Calculated properties

Al in Fm-3m, cleavage through a sheet of V on Al sites in the (111) plane, 3.63 V per nm² or 1 per 4 primitive cells of the plane, neutral cell, cut between atomic planes 2.30 Å apart, with V in the crystal before cleaving / r2SCAN (remark: estimated from the stress that remains) / expansion perpendicular to the sheet 0.00 angstrom